Simulation summary

PET-OMat-S (machine-learned potential) predicts that ScMn2Sb2 (P-3m1, No. 164) has a lowest Γ-point phonon frequency excluding acoustic modes (imaginary reported as negative) of 65.13 cm-1.
PBEsol predicts that AlGaCO (R3m, No. 160) has a lowest Γ-point phonon frequency excluding acoustic modes (imaginary reported as negative) of 143.7 cm-1.
SevenNet-l3i5 (machine-learned potential) gives BaPbZrSnO6 (Pmm2, No. 25) a lowest Γ-point phonon frequency excluding acoustic modes (imaginary reported as negative) of -60.75 cm-1.
PBEsol+D3 gives CuInSe2 (P-4m2) a lowest Γ-point phonon frequency excluding acoustic modes (imaginary reported as negative) of 45.58 cm-1.
PET-MAD-S 1.6 (machine-learned potential) gives W2In2BC (Amm2, No. 38) a lowest Γ-point phonon frequency excluding acoustic modes (imaginary reported as negative) of 15.68 cm-1.
PET-MAD-S 1.6 (machine-learned potential) gives ordered Si0.5Sn0.5 (Pmma, No. 51) (+1.5% biaxial strain in the (001) plane) a lowest Γ-point phonon frequency excluding acoustic modes (imaginary reported as negative) of 76.67 cm-1.
PBE+D3(BJ) predicts that ordered Hf0.5Zr0.5Cl4 (P2, No. 3) has a lowest Γ-point phonon frequency excluding acoustic modes (imaginary reported as negative) of 39.55 cm-1.
PBEsol gives NaLaZr2O6 (P4/mmm, No. 123) a lowest Γ-point phonon frequency excluding acoustic modes (imaginary reported as negative) of -90.12 cm-1.
PBEsol gives wurtzite InSb (P63mc) a lowest Γ-point phonon frequency excluding acoustic modes (imaginary reported as negative) of 26.95 cm-1.
LDA predicts that NiSc (Pm-3m, No. 221) (+3% biaxial strain in the (001) plane, other dimensions held) has a lowest Γ-point phonon frequency excluding acoustic modes (imaginary reported as negative) of 170.2 cm-1.
MACE-MPA-0 (machine-learned potential) predicts that HfNbZr2O8 (I-42m) has a lowest Γ-point phonon frequency excluding acoustic modes (imaginary reported as negative) of 92.41 cm-1.
SevenNet-0 (machine-learned potential) predicts that GeBi2Te4 (I-4m2, No. 119) has a lowest Γ-point phonon frequency excluding acoustic modes (imaginary reported as negative) of -60.55 cm-1.
PET-MAD-S 1.6 (machine-learned potential) predicts that TiTaSi2 (Pmm2) has a lowest Γ-point phonon frequency excluding acoustic modes (imaginary reported as negative) of 134.1 cm-1.
PBE+D3(BJ) predicts that Li2AuSn (F-43m, No. 216) has a lowest Γ-point phonon frequency excluding acoustic modes (imaginary reported as negative) of 122.8 cm-1.
PET-MAD-S 1.6 (machine-learned potential) gives InAu2Sb3 (Imm2, No. 44) a lowest Γ-point phonon frequency excluding acoustic modes (imaginary reported as negative) of 27.17 cm-1.
PBEsol gives Sr2TiSnO6 (I4/m) a lowest Γ-point phonon frequency excluding acoustic modes (imaginary reported as negative) of -40.84 cm-1, an orientationally averaged electronic relative permittivity εr,∞ of 4.984, a directionally averaged long-wavelength refractive index of 2.232 and a Δn (ne − no) of 0.018.
PBE gives CdZn2S3 (P3m1, No. 156) (+2.4% biaxial strain in the (0001) plane) a lowest Γ-point phonon frequency excluding acoustic modes (imaginary reported as negative) of 45.92 cm-1, an orientationally averaged electronic relative permittivity εr,∞ of 6.134 and a directionally averaged long-wavelength refractive index of 2.477.
PW91 gives WO3 (P4/nmm) (+1.5% uniaxial strain along [001]) a lowest Γ-point phonon frequency excluding acoustic modes (imaginary reported as negative) of -130.4 cm-1.
PET-OMat-S (machine-learned potential) gives RuFe (Cmmm, No. 65) a lowest Γ-point phonon frequency excluding acoustic modes (imaginary reported as negative) of 67.91 cm-1.
MACE-MPA-0 (machine-learned potential) predicts that ScGa3O6 (Cm, No. 8) has a lowest Γ-point phonon frequency excluding acoustic modes (imaginary reported as negative) of 79.01 cm-1.
PBEsol predicts that PtBi (P63/mmc) (on the lattice of PtSb) has a lowest Γ-point phonon frequency excluding acoustic modes (imaginary reported as negative) of 90.53 cm-1.
PBEsol gives ordered Mg0.5Zn0.5O (R-3m, No. 166) (+2% uniaxial strain along [0001]) a lowest Γ-point phonon frequency excluding acoustic modes (imaginary reported as negative) of 99.74 cm-1, an orientationally averaged electronic relative permittivity εr,∞ of 4.140, a directionally averaged long-wavelength refractive index of 2.035 and a Δn (ne − no) of -0.026.
PET-MAD-S 1.6 (machine-learned potential) predicts that ordered Ge0.5Si0.5C (P3m1, No. 156) has a lowest Γ-point phonon frequency excluding acoustic modes (imaginary reported as negative) of 136.6 cm-1.
PBEsol gives CoNiIn2 (P4/mmm) (-2.4% biaxial strain in the (001) plane) a lowest Γ-point phonon frequency excluding acoustic modes (imaginary reported as negative) of 115.2 cm-1.
r2SCAN predicts that aluminium orthophosphate (AlPO4) (I-4, No. 82) has a lowest Γ-point phonon frequency excluding acoustic modes (imaginary reported as negative) of 126.9 cm-1.
PBEsol gives Hf2Rh (I4/mcm, No. 140) a lowest Γ-point phonon frequency excluding acoustic modes (imaginary reported as negative) of 72.53 cm-1.
PBE predicts that a two-dimensional structure of germanium(II) telluride (GeTe) has a lowest Γ-point phonon frequency excluding acoustic modes (imaginary reported as negative) of 11.43 cm-1.
WC predicts that a two-dimensional structure of indium(II) sulfide (InS) (+4.5% uniaxial strain along a shortest lattice vector) has a lowest Γ-point phonon frequency excluding acoustic modes (imaginary reported as negative) of 39.75 cm-1.
PET-MAD-S 1.6 (machine-learned potential) gives a sheet of GaSbSe2Te a lowest Γ-point phonon frequency excluding acoustic modes (imaginary reported as negative) of -30.31 cm-1.
SevenNet-0 (machine-learned potential) predicts that AuYSe2 (P3m1, No. 156) (remark: doubtful: it relaxed to a cell whose proportions differ from the given one's by over 8%) has a lowest Γ-point phonon frequency excluding acoustic modes (imaginary reported as negative) of 46.81 cm-1.
SevenNet-0 (machine-learned potential) gives HfZrGe2O8 (I-4m2) a lowest Γ-point phonon frequency excluding acoustic modes (imaginary reported as negative) of 110.2 cm-1.
SevenNet-0 (machine-learned potential) predicts that α-cristobalite silicon(IV) oxide (-1.5% uniaxial strain along [001]) has a lowest Γ-point phonon frequency excluding acoustic modes (imaginary reported as negative) of 40.15 cm-1.